{"formula": "AgAlTe₃", "sg": "No. 62", "xc": "DFT (r2SCAN)", "net moment [μB per atom]": 0.00}